Simulation summary

According to r²SCAN, a neutral H interstitial in rock-salt TaC (Fm-3m) (32-atom cell) has a largest atomic shift in the host crystal of 0.169 Å.

At the GGA-PBE level, a neutral Cl interstitial in vacancy-ordered double perovskite Cs2MoCl6 (Fm-3m) (36-atom cell) shows a largest atomic shift in the host crystal of 1.983 Å.

At the GGA-PBE level, a neutral Sb interstitial in InGa5As2Sb4 (#1) (supercell size: 24 atoms) shows a largest atomic shift in the host crystal of 1.816 Å.

According to GGA-PBE, a neutral N interstitial in HfTiN (Cmmm) (24-atom cell) has a largest atomic shift in the host crystal of 0.120 Å.

According to GGA-PBEsol, a neutral O interstitial in B20 CoSi (supercell size: 32 atoms) has a largest atomic shift in the host crystal of 0.189 Å.

At the PBE+D3(BJ) level, a neutral H interstitial in 1T-NbS2 (#164) ((0001)-oriented, in-plane biaxial strain of +1%, supercell size 27 atoms) shows a largest atomic shift in the host crystal of 0.406 Å.

According to GGA-PBEsol, a neutral F interstitial in Ca6MnN5 (#193) (supercell size: 24 atoms) has a largest atomic shift in the host crystal of 0.437 Å.

At the r²SCAN level, a neutral Li interstitial in GeSi9 (#8) (supercell size: 30 atoms) shows a largest atomic shift in the host crystal of 0.085 Å.

At the GGA-PBEsol level, a neutral O interstitial in CdZnS2 (P-4m2) (32-atom cell) shows a largest atomic shift in the host crystal of 0.593 Å.

At the r²SCAN level, a neutral H interstitial in RuAl2 (#139) (supercell size: 27 atoms) shows a largest atomic shift in the host crystal of 0.199 Å.

At the GGA-PBEsol level, a neutral missing Si atom in ZnSiN2 (#160) (supercell size: 28 atoms) shows a largest atomic shift in the host crystal of 0.515 Å.

According to GGA-PBEsol, a neutral missing O atom (site 4 of 4) in HfZrO4 (#11) (supercell size: 24 atoms) has a largest atomic shift in the host crystal of 0.176 Å.

According to r²SCAN, a neutral O interstitial in fcc Pt (supercell size: 27 atoms) has a largest atomic shift in the host crystal of 0.246 Å.

At the r²SCAN level, a neutral F interstitial in Mg2CdZnO4 (#123) (supercell size: 32 atoms) shows a largest atomic shift in the host crystal of 1.244 Å.

At the r²SCAN level, a neutral As interstitial in Ag3As (P63/mmc) (24-atom cell) shows a largest atomic shift in the host crystal of 0.800 Å.

According to GGA-PBE, a neutral Sr interstitial in LiSrN (#131) (supercell size: 24 atoms) has a largest atomic shift in the host crystal of 1.288 Å.